[PBE0-D3(BJ)/SMD//B3LYP-D4] aqueous cleavage of the Si-O bond of Si(OSi(OH)3)2(OH)-OSi(OH)3 (a cluster model of SiO2) by acid hydrolysis with H3O⁺, 3 additional explicit H₂O, etchant at 1 mol L⁻¹, alternative pathway (direct, no adduct) rather than the lowest found (remark: this method missed its lab check; probably too high, as the hydronium must stay beside the bond): ΔG‡(25 °C, largest rise from reactants or any earlier minimum) = 101.2 kJ/mol
[ωB97M-V/SMD//B3LYP-D4] the aqueous cleavage of the Si-Br bond of SiH3-Br by HF, 3 further explicit waters, etchant at 1 mol/L, an alternative to the lowest path found, direct path with no adduct (remark: this method missed its lab check): ΔG‡(25 °C, largest rise from reactants or any earlier minimum) = 28.7 kJ/mol
[PBE0-D3(BJ)/SMD//B3LYP-D4] H3PO4-facilitated rupture of the Si–N linkage Si(NH2)2-NH by H2O in a cyclic Si(NH2)2NH(SiH2NH) cluster model of silicon nitride under aqueous conditions, associative pathway, 3 additional explicit waters, etchant concentration 1 mol/L (remark: this method missed its lab check; probably overstates the barrier, as another protonated group would leave first; another path, with a much lower barrier, may be taken instead; ωB97M-V's Si-N barriers are far below those from measured etch rates): ΔG‡(25 °C, largest rise from reactants or any earlier minimum) = 84.1 kJ/mol, lg(k/s⁻¹) per bond from Eyring theory at 25 °C and c(etchant) = 1 mol/L = -1.9
[PBE0-D3(BJ)/SMD//B3LYP-D4] silicon nitride Si-N scission by HF2⁻ with NH4⁺ (aqueous, cluster model Si(NH2)2F-NHSiH3), explicit solvation by 3 extra waters, 1 molar etchant in preassociated form, associative channel (remark: this method missed its lab check; probably overstates the barrier, as another protonated group would leave first; another path, with a much lower barrier, may be taken instead; ωB97M-V's Si-N barriers are far below those from measured etch rates): ΔG‡(25 °C, largest rise from reactants or any earlier minimum) = 56.6 kJ/mol, log10 of the reaction rate per bond in 1/s from the Eyring equation at 25 °C with the preassociated etchant complex at 1 M = 2.9
[ωB97M-V/C-PCM//B3LYP-D4] reaction of HBr with Al(OH)2(H2O)–NHAl(OH)2(H2O) (model compound for AlN) that cleaves the Al–N linkage in aqueous solution, reactants plus 3 explicit H2O, preformed etchant complex conc. 1 M, direct non-adduct route (remark: this method missed its lab check; the metal has fewer neighbors than in many solids, so may react far more easily than its film; the metal may hold too few waters; ωB97M-V's barriers on metals are below measured ones; forms with a further bridge, which can be much lower, were left out): ΔG‡(25 °C, largest rise from reactants or any earlier minimum) = 57.3 kJ/mol, log10 of the reaction rate per bond in 1/s from the Eyring equation at 25 °C with the preassociated etchant complex at 1 M = 2.8
[LC-ωPBE-D3(BJ)/SMD//B3LYP-D4] aqueous-phase B–O bond scission by HF + H3O⁺ in the B2O3 model cluster B(OH)2-OB(OH)2, with 3 extra waters treated explicitly, 1 mol L⁻¹ preassembled etchant, via an associative path other than the lowest path identified (remark: this method missed its lab check): ΔG‡(25 °C, largest rise from reactants or any earlier minimum) = 55.1 kJ/mol
[PBE0-D3(BJ)/SMD//B3LYP-D4] oxidation of the Si-Ge bond in the SiGe cluster model Si(GeH3)2F-GeH3 by aqueous peracetic acid, multistep oxidation in 1 M etchant with 3 extra explicit solvent waters (remark: this method missed its lab check; ωB97M-V's barriers for Ge and SiGe are far above those from measured etch rates): ΔG‡(25 °C, largest rise from reactants or any earlier minimum) = 69.4 kJ/mol, lg(k/s⁻¹) per bond from Eyring theory at 25 °C and c(etchant) = 1 mol/L = 0.6
[ωB97M-V/SMD//B3LYP-D4] Si–H bond-breaking reaction of SiF3-H with water in the aqueous phase, +3 explicit H2O, pure H2O, associative, not the lowest path found (remark: this method missed its lab check; rough, as a constrained structure stands in for a saddle): ΔG‡(25 °C, largest rise from reactants or any earlier minimum) = 67.6 kJ/mol
[r2SCAN-D4/SMD//B3LYP-D4] the aqueous cleavage of the Si-O bond of SiH3-OSiH3 (a cluster model of hydrogen silsesquioxane) by HF with H3O⁺, 3 further explicit waters, etchant at 1 mol/L, its parts already together, an alternative to the lowest path found, associative path (remark: this method missed its lab check; rough, as a constrained structure stands in for a saddle): ΔG‡(25 °C, largest rise from reactants or any earlier minimum) = 61.4 kJ/mol
[ωB97M-V/C-PCM//B3LYP-D4] the aqueous cleavage of the Si-O bond of Si(OSiH3)2(CH3)-OSiH3 (a cluster model of a low-k organosilicate) by H2O2 (keeping its O-O bond), 3 further explicit waters, etchant at 1 mol/L, associative path (remark: this method missed its lab check): ΔG‡(25 °C, largest rise from reactants or any earlier minimum) = 116.2 kJ/mol, lg(k/s⁻¹) per bond from Eyring theory at 25 °C and c(etchant) = 1 mol/L = -7.6
[ωB97M-V/C-PCM//B3LYP-D4] reaction of H2SO4 with Si(OSiH3)3–OH (model compound for SiO2) that cleaves the Si–O linkage in aqueous solution, explicit solvation by 3 extra waters, 1 molar etchant in preassociated form, associative channel (remark: this method missed its lab check): ΔG‡(25 °C, largest rise from reactants or any earlier minimum) = 66.0 kJ/mol, log10 of the reaction rate per bond in 1/s from the Eyring equation at 25 °C with the preassociated etchant complex at 1 M = 1.2
[r2SCAN-D4/SMD//B3LYP-D4] reaction of HF with InCl2(H2O)–PH2 (model compound for InP) that cleaves the In–P linkage in aqueous solution, explicit solvation by 3 further H2O, 1 mol dm⁻³ etchant, mechanism in which the metal first coordinates the new ligand (remark: this method missed its lab check; the metal has fewer neighbors than in many solids, so may react far more easily than its film; the metal may hold too few waters; ωB97M-V's barriers on metals are below measured ones): ΔG‡(25 °C, largest rise from reactants or any earlier minimum) = 48.1 kJ/mol, lg(k/s⁻¹) per bond from Eyring theory at 25 °C and c(etchant) = 1 mol/L = 4.4
[LC-ωPBE-D3(BJ)/SMD//B3LYP-D4] aqueous reaction Si(OCH2CH3)3-OCH2CH3 + H3O⁺ (acid hydrolysis of the Si-O bond), associative pathway, 3 additional explicit waters, etchant concentration 1 mol/L (remark: this method missed its lab check; probably too high, as the hydronium must stay beside the bond): ΔG‡(25 °C, largest rise from reactants or any earlier minimum) = 86.4 kJ/mol, lg(k/s⁻¹) per bond from Eyring theory at 25 °C and c(etchant) = 1 mol/L = -2.4
[DLPNO-CCSD(T)/CBS//B3LYP-D4 plus ωB97M-V/SMD solvation] aqueous Si(OH)3-OSiH3 + H2O2 reaction (Si–O cleaved, etchant O–O bond preserved, SiO2 cluster model), associative pathway, 3 additional explicit waters, etchant concentration 1 mol/L (remark: this method missed its lab check): ΔG‡(25 °C, largest rise from reactants or any earlier minimum) = 98.2 kJ/mol, lg(k/s⁻¹) per bond from Eyring theory at 25 °C and c(etchant) = 1 mol/L = -4.4
[r2SCAN-D4/SMD//B3LYP-D4] the aqueous cleavage of the Ge-N bond of Ge(OH)3-NHGe(OH)3 (a cluster model of the oxidised surface of a nitride of Ge) by HF, 3 further explicit waters, etchant at 1 mol/L, an alternative to the lowest path found, associative path (remark: this method missed its lab check): ΔG‡(25 °C, largest rise from reactants or any earlier minimum) = 23.4 kJ/mol
[r2SCAN-D4/SMD//B3LYP-D4] Ge–O bond cleavage in GeH2(SiH3)-OH (a cluster model of SiGe) by F⁻ in aqueous solution, associative pathway, 3 additional explicit waters, etchant concentration 1 mol/L (remark: this method missed its lab check; rough, as its top isn't a saddle): ΔG‡(25 °C, largest rise from reactants or any earlier minimum) = 78.7 kJ/mol, lg(k/s⁻¹) per bond from Eyring theory at 25 °C and c(etchant) = 1 mol/L = -1.0